Measurements on unstrained HfO2 (monoclinic, P21/c) find a thermal conductivity of 1.14 W/(m K). Measurements on unstrained HfO2 (phase not stated) find a thermal conductivity of 1.67 W/(m K) (311 K) and a thermal conductivity of 1.73 W/(m K) (ceramic, density 9.0 g/cm3). With PET-OMat-S (machine-learned potential), we obtain for rutile hafnium oxide (P42/mnm) (biaxial ε∥ = -1%, (001) plane) a mean κ_lat (T = 300 K) of 21.00 W/(m K), a κ_lat ⊥ c at 300 K of 18.36 W/(m K), a lattice contribution to the c-axis thermal conductivity at 300 K of 26.27 W/(m K) and a directionally averaged lattice thermal conductivity at 300 K without isotope scattering of 21.10 W/(m K).

With PET-OMAD-S (machine-learned potential), we obtain for antiperovskite BiCa3N (Pm-3m) (pressurized to 2 GPa) a mean κ_lat (T = 300 K) of 4.828 W/(m K) and a directionally averaged lattice thermal conductivity at 300 K without isotope scattering of 4.892 W/(m K).

With DFT-PBEsol, we obtain for tetragonal LaVO4 (I41/amd) a mean κ_lat (T = 300 K) of 7.698 W/(m K), a κ_lat ⊥ c at 300 K of 6.817 W/(m K), a lattice contribution to the c-axis thermal conductivity at 300 K of 9.460 W/(m K) and a directionally averaged lattice thermal conductivity at 300 K without isotope scattering of 7.704 W/(m K).

With PET-OMat-S (machine-learned potential), we obtain for rhombohedral zinc silicon nitride (ZnSiN2) (R3m) (pressurized to 6 GPa) a mean κ_lat (T = 300 K) of 51.94 W/(m K), a κ_lat ⊥ c at 300 K of 56.26 W/(m K), a lattice contribution to the c-axis thermal conductivity at 300 K of 43.28 W/(m K) and a directionally averaged lattice thermal conductivity at 300 K without isotope scattering of 59.80 W/(m K).

Calculations on trigonal Mg2O3Zn (P3m1) (pressurized to 6 GPa) with PET-OMat-S (machine-learned potential) yield a mean κ_lat (T = 300 K) of 31.36 W/(m K), a κ_lat ⊥ c at 300 K of 38.90 W/(m K), a lattice contribution to the c-axis thermal conductivity at 300 K of 16.27 W/(m K) and a directionally averaged lattice thermal conductivity at 300 K without isotope scattering of 34.00 W/(m K).

With PET-OMat-S+D3(BJ) (machine-learned potential), we obtain for rhombohedral ordered Mg0.875Cd0.125O (R-3m) a mean κ_lat (T = 300 K) of 14.13 W/(m K), a κ_lat ⊥ c at 300 K of 18.04 W/(m K), a lattice contribution to the c-axis thermal conductivity at 300 K of 6.318 W/(m K) and a directionally averaged lattice thermal conductivity at 300 K without isotope scattering of 15.08 W/(m K).

With PET-OMAD-S (machine-learned potential), we obtain for KCuO2 (Cmcm) a mean κ_lat (T = 300 K) of 4.529 W/(m K) and a directionally averaged lattice thermal conductivity at 300 K without isotope scattering of 4.561 W/(m K).

Calculations on monoclinic PbSi3 (C2/m) with PET-OMat-S (machine-learned potential) (remark: metallic, and in good metals electrons carry most of the heat; the lattice part leaves out scattering by electrons, so may be too high) yield a mean κ_lat (T = 300 K) of 10.20 W/(m K) and a directionally averaged lattice thermal conductivity at 300 K without isotope scattering of 10.42 W/(m K).

As measured, Cu2S3Si (Cmc21) has a thermal conductivity of 2.3 W/(m K) (high-temperature form, 300 K). With PET-OMat-S (machine-learned potential), we obtain for orthorhombic Cu2S3Si (Cmc21) a mean κ_lat (T = 300 K) of 3.014 W/(m K) and a directionally averaged lattice thermal conductivity at 300 K without isotope scattering of 3.026 W/(m K).

With PET-OMat-S (machine-learned potential), we obtain for rhombohedral AlBN2 (R3m) (ε_[0001] = -0.75%, uniaxial) a mean κ_lat (T = 300 K) of 31.83 W/(m K), a κ_lat ⊥ c at 300 K of 32.48 W/(m K) and a directionally averaged lattice thermal conductivity at 300 K without isotope scattering of 32.27 W/(m K).

Experimentally, unstrained AlSb (F-43m) has a thermal conductivity of 0.6 W/(cm K) (298 K, lattice part). Experimentally, unstrained AlSb (cubic, F-43m) has a thermal conductivity of 0.57 W/(cm K), or 57 W/(m K) (300 K). Experimentally, unstrained AlSb (zincblende, F-43m) has a thermal conductivity of 57 W/(m K) (298 K). With PET-OMat-S (machine-learned potential), we obtain for aluminum antimonide (AlSb) (ε_[111] = -1%, uniaxial) a mean κ_lat (T = 300 K) of 37.58 W/(m K), a κ_lat ⊥ c at 300 K of 37.64 W/(m K), a lattice contribution to the c-axis thermal conductivity at 300 K of 37.46 W/(m K) and a directionally averaged lattice thermal conductivity at 300 K without isotope scattering of 38.49 W/(m K).

With PET-MAD-S 1.6 (machine-learned potential), we obtain for trigonal GeSi5 (P3m1) (pressurized to 0.5 GPa) a mean κ_lat (T = 300 K) of 70.89 W/(m K), a κ_lat ⊥ c at 300 K of 81.20 W/(m K), a lattice contribution to the c-axis thermal conductivity at 300 K of 50.25 W/(m K) and a directionally averaged lattice thermal conductivity at 300 K without isotope scattering of 80.15 W/(m K).

With PET-OMAD-S (machine-learned potential), we obtain for InAl5PAs5 (Pmm2) (at 2 GPa) a mean κ_lat (T = 300 K) of 20.88 W/(m K) and a directionally averaged lattice thermal conductivity at 300 K without isotope scattering of 20.90 W/(m K).

With DFT-r2SCAN, we obtain for tetragonal ordered Mg0.5Zn0.5O (P-4m2) (biaxial ε∥ = -2%, (001) plane) a mean κ_lat (T = 300 K) of 35.58 W/(m K), a κ_lat ⊥ c at 300 K of 41.14 W/(m K), a lattice contribution to the c-axis thermal conductivity at 300 K of 24.48 W/(m K) and a directionally averaged lattice thermal conductivity at 300 K without isotope scattering of 38.15 W/(m K).

Calculations on trigonal ordered Sc0.5Al0.5N (P3m1) (pressurized to 2.5 GPa) with PET-OMat-S (machine-learned potential) yield a mean κ_lat (T = 300 K) of 63.25 W/(m K), a κ_lat ⊥ c at 300 K of 66.29 W/(m K), a lattice contribution to the c-axis thermal conductivity at 300 K of 57.16 W/(m K) and a directionally averaged lattice thermal conductivity at 300 K without isotope scattering of 63.28 W/(m K).

With PET-MAD-S 1.6+D3(BJ) (machine-learned potential), we obtain for Mg3ZnO4 (R-3m) a mean κ_lat (T = 300 K) of 13.93 W/(m K), a κ_lat ⊥ c at 300 K of 16.87 W/(m K), a lattice contribution to the c-axis thermal conductivity at 300 K of 8.056 W/(m K) and a directionally averaged lattice thermal conductivity at 300 K without isotope scattering of 14.67 W/(m K).

Calculations on rhombohedral Al2B3N5 (R3m) (pressurized to 10 GPa) with PET-OMat-S (machine-learned potential) yield a mean κ_lat (T = 300 K) of 108.5 W/(m K), a κ_lat ⊥ c at 300 K of 130.6 W/(m K) and a directionally averaged lattice thermal conductivity at 300 K without isotope scattering of 114.4 W/(m K).

Calculations on Rb2LiOCl (P4/mmm) with DFT-r2SCAN yield a mean κ_lat (T = 300 K) of 4.105 W/(m K), a κ_lat ⊥ c at 300 K of 1.446 W/(m K), a lattice contribution to the c-axis thermal conductivity at 300 K of 9.423 W/(m K) and a directionally averaged lattice thermal conductivity at 300 K without isotope scattering of 4.272 W/(m K).

Calculations on Al2AsSb (R3m) (-1% uniaxial strain along [11-20]) with PET-MAD-S 1.6 (machine-learned potential) yield a mean κ_lat (T = 300 K) of 37.80 W/(m K), a κ_lat ⊥ c at 300 K of 40.34 W/(m K), a lattice contribution to the c-axis thermal conductivity at 300 K of 32.72 W/(m K) and a directionally averaged lattice thermal conductivity at 300 K without isotope scattering of 38.46 W/(m K).

Calculations on tetragonal AgCdCuGeSe4 (I-4) with DFT-PBEsol (remark: doubtful) yield a mean κ_lat (T = 300 K) of 1.662 W/(m K), a κ_lat ⊥ c at 300 K of 1.767 W/(m K), a lattice contribution to the c-axis thermal conductivity at 300 K of 1.452 W/(m K) and a directionally averaged lattice thermal conductivity at 300 K without isotope scattering of 1.670 W/(m K).

With PET-OMat-S (machine-learned potential), we obtain for trigonal ordered In0.5Ga0.25Al0.25P (P3m1) a mean κ_lat (T = 300 K) of 28.75 W/(m K), a κ_lat ⊥ c at 300 K of 32.56 W/(m K), a lattice contribution to the c-axis thermal conductivity at 300 K of 21.13 W/(m K) and a directionally averaged lattice thermal conductivity at 300 K without isotope scattering of 29.02 W/(m K).

Calculations on tetragonal CuN2P (I-42d) (ε_[110] = +2.25%, uniaxial) with DFT-r2SCAN (remark: doubtful: two programs disagree under PBEsol) yield a mean κ_lat (T = 300 K) of 11.36 W/(m K), a κ_lat ⊥ c at 300 K of 10.79 W/(m K) and a directionally averaged lattice thermal conductivity at 300 K without isotope scattering of 11.39 W/(m K).

Calculations on rhombohedral BeTe2Zn (R3m) with DFT-r2SCAN yield a mean κ_lat (T = 300 K) of 20.61 W/(m K), a κ_lat ⊥ c at 300 K of 21.61 W/(m K), a lattice contribution to the c-axis thermal conductivity at 300 K of 18.59 W/(m K) and a directionally averaged lattice thermal conductivity at 300 K without isotope scattering of 22.36 W/(m K).

Calculations on cubic MgO4Sc2 (Fd-3m) with PET-MAD-S 1.6 (machine-learned potential) yield a mean κ_lat (T = 300 K) of 23.68 W/(m K) and a directionally averaged lattice thermal conductivity at 300 K without isotope scattering of 23.89 W/(m K).